Calculated properties

formula & symmetry & system & functional & remark & result \\
\hline
rhombohedral ZnCuPtSr & R3m & - & vdW-DF3-opt1 & - & density of states within about 0.2 eV of the Fermi level 0.349 states/eV per atom; mean Fermi velocity 6.280 10⁵ m/s \\
orthorhombic ZnAuPtPd2 & Cmcm & - & WC & - & density of states within about 0.2 eV of the Fermi level 0.645 states/eV per atom \\
tetragonal VRb2Br5 & I4mm & -2.4% strain applied along the [001] axis & rSCAN & doubtful: the average over energy may be far from the value at the Fermi level itself, and can even change the other way & density of states within about 0.2 eV of the Fermi level 0.695 states/eV per atom \\
TaAu6Sb & P4/mmm & - & GGA-PBEsol & - & density of states within about 0.2 eV of the Fermi level 0.729 states/eV per atom; shear modulus (Hill average) 11.81 GPa; Young's modulus (Hill average) 34.50 GPa; elastic constant C11 169.9 GPa; elastic constant C12 143.2 GPa; elastic constant C13 134.0 GPa \\
cubic RuTaK2O6 & Fm-3m & - & MS2 & not the ground state & density of states within about 0.2 eV of the Fermi level 0.252 states/eV per atom; spin polarisation near the Fermi level 45.36 %; largest spin moment on one atom 1.577 μB \\
MgCd2Sn2Te5 & R-3m & - & mBEEF & - & density of states within about 0.2 eV of the Fermi level 0.119 states/eV per atom \\
orthorhombic Al2Ru3Si & Cmmm & - & GGA-PBEsol & - & density of states within about 0.2 eV of the Fermi level 0.589 states/eV per atom \\
tetragonal Sn6CoLa & P4/mmm & at 0.5 gigapascals & optB86b-vdW & - & density of states within about 0.2 eV of the Fermi level 0.794 states/eV per atom \\
Au3Al & I4/mmm & - & r²SCAN+rVV10 & - & density of states within about 0.2 eV of the Fermi level 0.297 states/eV per atom; mean Fermi velocity 10.42 10⁵ m/s \\
monoclinic SnHf3C4 & Pm & same cell size and shape as Ge3SnC4 & HSE & - & density of states within about 0.2 eV of the Fermi level 0.302 states/eV per atom \\
tetragonal Pd4Ta & I4/m & - & r²SCAN & - & density of states within about 0.2 eV of the Fermi level 0.768 states/eV per atom \\
IrPdSi & P4/nmm & on the lattice of IrNiSi & TPSS & - & density of states within about 0.2 eV of the Fermi level 0.569 states/eV per atom \\